Simulation summary

compound & functional & relative energy (starting structure = 0) [eV] \\
\hline
HfO2: polar orthorhombic HfO2 with 1 C and 1 La added, and 1 Hf and 2 O removed, in charge state +1, structure 903488 & PBEsol & -0.24 \\
Si: the Si(001) surface with 3 O added, structure 557d92 & PBEsol & -1.01 \\
SiO2: α-quartz with 1 B, 1 Na and 1 H added, and 1 O removed, in charge state +2, structure 9828ac & PBEsol & -3.19 \\
GaN: GaN with 1 C, 1 Mg and 1 H added, and 1 Ga and 1 N removed, in charge state −1, structure d3a452 & PBEsol & -1.58 \\